Computed values

Ni3Au3Pd2 in C222 by r2SCAN+rVV10 → energy of formation 0.07 eV per atom
PdNi2Ge4 in R-3m by RPA@r2SCAN → energy of formation -0.20 eV per atom
Zr3IrZnNiAl3 in P-6 by WC → density of states within about 0.2 eV of the Fermi level 0.405 states/eV per atom
ordered Si0.5Sn0.5 in Fmmm, under biaxial strain of +0.8% in the (010) plane by GGA-PBEsol → energy relative to the unstrained cell 1.057 meV/atom, mean in-plane stress, positive in tension 0.762 GPa
TiRu2 in P-6m2 by WC → density of states within about 0.2 eV of the Fermi level 1.204 states/eV per atom
Ba5Ca3Cd2 in P1 by r²SCAN → mean distance from Ba to its 2 nearest neighbours 3.575 Å
YGaSi2O7 in C2 by r²SCAN → volume 11.4 Å³ per atom
VRuPtPd in Pmmm by GGA-PBEsol → transverse speed of sound in a polycrystal 3.244 km/s, elastic Debye temperature 448.4 K
V8MoWAl2 in I4/mmm by GGA-PBEsol → energy of formation -0.11 eV per atom
AuAlSe2 in P4_2/m, using the AgAlSe2 cell parameters by RS-DDH → calculated band gap 4.10 eV
wolframite-type MgWO4 in P2/c by GGA-PBEsol (remark: doubtful: two programs disagree under PBEsol) → mean lattice thermal conductivity at 300 K 7.026 W/(m K), mean lattice thermal conductivity at 300 K with a single isotope of each element 7.089 W/(m K)
BaNi3Zn2 in P6/mmm by HSE12s → volume 16.5 Å³ per atom
W2Nb2Si3Ge in Pm by PET-OMAD-S (machine-learned potential) → bulk modulus 177 GPa
HfSn2S5Se in Cm, -3% uniaxial strain along [001] by r2SCAN+D3(BJ) → calculated band gap 0.88 eV
NbWTiO9 in P3m1 by HSE → volume 14.7 Å³ per atom
TaZnGe2 in P4/mmm by GGA-PBEsol (remark: without LO-TO splitting) → top optical phonon 223 cm⁻¹
Cu2GaScTe4 in I-4 by HSE → calculated smallest direct gap 1.813 eV, hole mass (harmonic mean over directions) 0.821 m_e
AgNiTe2 in R-3m by GGA-PBEsol (remark: without LO-TO splitting) → top optical phonon 199 cm⁻¹
Zr3S3SeTe2 in Cm by HSE06+D3(BJ) → calculated band gap 0.84 eV
SrCaZnN2 in I4mm by LC-ωPBE → calculated band gap 6.57 eV
Mg3Hg3Se2S4 in Cm by PET-MAD-S 1.6 (machine-learned potential) → volume 25.6 Å³ per atom
ZnSnBi2 in I-42d, [001] axis strained uniaxially by -1.5% by MS-PBEl → density of states within about 0.2 eV of the Fermi level 0.104 states/eV per atom
WInO4 in Cmmm, under biaxial strain of +3% in the (001) plane by GGA-PBEsol (remark: without LO-TO splitting) → top optical phonon 710 cm⁻¹
Li3Ti3Ir3SnSi2 in Imm2, +2.25% biaxial strain in the (100) plane, other dimensions held by r²SCAN → lowest optical phonon at the zone centre (negative if imaginary) 95.18 cm⁻¹